DFT results

ωB97M-V/SMD//B3LYP-D4 run on first transition state in the aqueous oxidation of the Si-Si bond of SiH(GeH3)(SiH3)-SiH3 (a cluster model of SiGe) by H2O2, 3 further explicit waters, etchant at 1 mol/L, multistep oxidation; at this point: Si-O forms and 2 H transfers finished: Wiberg bond order between the central Si and the leaving Si = 0.96, intrinsic atomic orbital (IAO) charge on the Si center = 0.04 e, IAO charge on the leaving Si = 0.51 e
r2SCAN ΔSCF on r2SCAN+rVV10 geometries run on bare, unpassivated (110) RuAl, Ga atom (in CH3Ga; bonded to C, and to 2 Ru of the surface) of reacted GaMe3 (split into CH3Ga (on Ru), CH3 (on Ru) and CH3 (on Al and Ru)), coverage 1.00 per nm² (remark: not checked against measurements; other products may be lower) finished: core-level Ga 2p3/2 binding-energy shift (relative to Ga bonded to 3 C in gaseous GaMe3, after adding the adsorbate-free surface's work function) = -2.27 eV, initial-state part of the Ga 2p3/2 shift (relative to Ga bonded to 3 C in gaseous GaMe3, after adding the adsorbate-free surface's work function) = 1.01 eV, final-state (screening) part of the Ga 2p3/2 shift (relative to Ga bonded to 3 C in gaseous GaMe3, after adding the adsorbate-free surface's work function) = -3.28 eV
DFT (r2SCAN) run on gallium monophosphide, P-site vacancy, in its lowest form at each charge (remark: not checked against measurements) finished: relaxation volume in charge state +1 with the Fermi level at the valence band maximum = -6.5 Å³, relaxation volume ΔV_rel of the +1 charge state, Fermi energy at the conduction band edge = -9.6 Å³, minimum dE_f/dε over defect orientations for biaxial tensile strain in the (001) plane, q = +1, EF at the VBM = 41 meV/%, largest (most positive) strain derivative of the formation energy among defect orientations, (001) biaxial tension, charge state +1, Fermi level at the valence band maximum = 41 meV/%, minimum ∂E_form/∂ε over orientations, uniaxial tension along [110] with lateral relaxation, charge state +1, Fermi level at Ev = 20 meV/%, max. dE_f/dε over orientations (uniaxial stress ∥ [110], tensile ε > 0, q = +1, EF = E_VBM) = 20 meV/%
RPBE//r2SCAN+rVV10 run on OH-covered SiO2 (101) surface (α-cristobalite model) with 4.9 (Si-O)3Si-OH groups per nm², etch step (*CH2)(*O)2SiF + HF(g) → (*O)2SiF2 + *CH3 (HF breaking the Si-C back bond; CH2 in place of one of the site's O neighbours), 1.63 nm² cell (remark: r2SCAN+rVV10 missed its lab check on barriers) finished: activation energy from the adsorbed state = 2.38 eV, transition-state energy relative to the separated reactants = 1.97 eV, transition-state energy relative to the final state, ETS − EFS = 1.75 eV